formula & space group & case & method & distance between chromium and its closest atom in the bulk, charge -1 [Å] & Löwdin charge of Cr in the bulk, charge state -1 [e] & Hirshfeld magnetic moment of Cr in the bulk in charge state -1 [μB] \\
\hline
cubic gallium monoarsenide (GaAs) & F-43m, no. 216 & Cr_Ga at the As core of the 90° Shockley partial dislocation, Burgers vector 1/6⟨112⟩, line along ⟨110⟩, glide plane (111), core structure: glide set, with the double-period reconstruction, one defect per 16.0 Å of line & r²SCAN & 2.46 & 0.86 & 3.57 \\